| Crystal | Method | Remark | Calculated Tauc gap [eV] | Refractive index at 633 nm |
|---|---|---|---|---|
| amorphous Si<sub>0.56</sub>Al<sub>0.36</sub>Mg<sub>0.08</sub>O<sub>1.74</sub> | r²SCAN with HSE06's shift | a learned potential made the glass | 6.416 | 1.544 |
| amorphous Si<sub>0.61</sub>K<sub>0.28</sub>B<sub>0.11</sub>O<sub>1.52</sub> | r²SCAN with HSE06's shift | a learned potential made the glass | 6.382 | 1.473 |